Simulation summary

Crystal; Space group; Case; Theory; Energy at which optical absorption first reaches 10 per micrometre [eV]; 589 nm reflectivity [%]; n(589 nm); Extinction coefficient k at 589 nm; n(193 nm); Extinction coefficient k at 193 nm
Al₂IrCoBe₈; P4̄m2, no. 115; P = 3 GPa; PBEsol; 1.067; 49.36; 4.685; 2.165; 2.033; 2.655
PbLa₂CaO₆; R3̄, no. 148; -; HSE06; 4.901; 11.06; 1.997; 0.000; 2.218; 0.234
Zn5CdSnO8; Immm; -; r2SCAN; 3.413; 14.17; 2.207; 0.006; 2.105; 0.738
NbCuO₃; P2₁/c, no. 14; +2% (001) biaxial strain; HLE16; 1.503; 34.08; 3.035; 1.461; 1.286; 1.052